| Compound | Case | Method | Remark | Result |
|---|---|---|---|---|
| O-site N near the a-HfO2/a-InGaZn4O7 interface | d = 5.5 Å from interface 2 into a-HfO2, local coordination 4 × Hf | HSE06 | one site in one model; a metastable level; includes a wider rearrangement of the stack; not converged with the cell's size; this method missed its lab check; includes rebonding | vertical trap level ET − EV(a-InGaZn4O7) for charge +2 → +3 0.65 eV; reorganization energy in the final charge state, q = +2 → +3 1.74 eV; mass-weighted distortion ΔQ (+3/+2) 11.1 amu^½ Å |
| interstitial Ag near the interface of amorphous Al2O3 on amorphous InGaZn4O7 | 0.1 Å into the amorphous InGaZn4O7 from interface 1, bonded to 4 O at charge +3, bonded to 4 O + 1 Zn at charge +1 | HSE06 | one site in one model; the glass itself may hold the carrier; includes a wider rearrangement of the stack; the defect moves or rebonds away from this site; not converged with the cell's size; its depth differs with its charge; includes rebonding | vertical trap level ET − EV(a-InGaZn4O7) for charge +2 → +1 2.39 eV; reorganization energy in the final charge state, q = +2 → +1 1.48 eV; vertical trap level ET − EV(a-InGaZn4O7) for charge +1 → +2 -0.18 eV; reorganization energy in the final charge state, q = +1 → +2 1.09 eV; mass-weighted distortion ΔQ (+2/+1) 26.0 amu^½ Å |